Computed values

PdNiSi2 (Pmc21) was studied in DFT-r2SCAN, where its D(E) averaged from about 0.2 eV below to about 0.2 eV above EF equals 0.244 states/eV per atom.
Within DFT (LDA), Ni4GeSi3 (Pm) is found to have a D(E) averaged from about 0.2 eV below to about 0.2 eV above EF of 0.275 states/eV per atom.
Cu3In5 (Pm) (-1.5% biaxial strain in the (001) plane, other dimensions held) was studied in DFT-PBE, where its D(E) averaged from about 0.2 eV below to about 0.2 eV above EF equals 0.333 states/eV per atom.
tetragonal CuSbBiS (P4/nmm) (P = 3 GPa) was studied in DFT-r2SCAN, where its D(E) averaged from about 0.2 eV below to about 0.2 eV above EF equals 0.417 states/eV per atom.
Within DFT (LDA), orthorhombic FePtPdNi (Pmmm) (-4.5% (010) biaxial strain) is found to have a D(E) averaged from about 0.2 eV below to about 0.2 eV above EF of 1.034 states/eV per atom, a mean carrier speed at the Fermi energy of 2.864 10⁵ m/s, a near-EF spin polarization of -52.18 % and a maximum spin magnetic moment on a single atom of 2.954 μ_B.
tetragonal Cu₄BiAs (P4mm) was studied in DFT-PBEsol, where its D(E) averaged from about 0.2 eV below to about 0.2 eV above EF equals 0.331 states/eV per atom.
Within DFT-PBEsol, cubic CoAl₃ (Pm3̄m) (ε_[111] = -1.2%, uniaxial) is found to have a D(E) averaged from about 0.2 eV below to about 0.2 eV above EF of 0.371 states/eV per atom, a strain energy of 1.145 meV per atom and a uniaxial stress σ (positive in tension) of -2.308 GPa.
cubic TaMnRuAl (F4̄3m) (-1.5% equibiaxial strain in (001), other strain components zero) was studied in vdW-DF-cx, where its D(E) averaged from about 0.2 eV below to about 0.2 eV above EF equals 0.843 states/eV per atom, its mean carrier speed at the Fermi energy equals 2.363 10⁵ m/s, its near-EF spin polarization equals -68.82 %, its maximum spin magnetic moment on a single atom equals 0.823 μ_B, its strain energy equals 10.88 meV per atom and its mean in-plane stress (negative in compression) equals -8.528 GPa.
orthorhombic VTi₃Si₄ (Pmmm) (-0.5% (001) biaxial strain) was studied in DFT-PBE, where its D(E) averaged from about 0.2 eV below to about 0.2 eV above EF equals 0.620 states/eV per atom.
Within DFT-PBEsol, rhombohedral ordered Si₀.₅Ge₀.₂₅Sn₀.₂₅ (R3m) is found to have a D(E) averaged from about 0.2 eV below to about 0.2 eV above EF of 0.063 states/eV per atom.
Within revPBE, orthorhombic WVSiN (Pmm2) (remark: doubtful) is found to have a D(E) averaged from about 0.2 eV below to about 0.2 eV above EF of 0.598 states/eV per atom and a mean carrier speed at the Fermi energy of 2.646 10⁵ m/s.
tetragonal LaSnPd₂ (P4/mmm) was studied in DFT-PBE, where its D(E) averaged from about 0.2 eV below to about 0.2 eV above EF equals 0.535 states/eV per atom, its Voigt–Reuss–Hill shear modulus equals 17.57 GPa, its E_VRH equals 49.32 GPa, its stiffness matrix element C11 equals 127.0 GPa, its stiffness matrix element C12 equals 75.82 GPa and its stiffness matrix element C13 equals 68.14 GPa.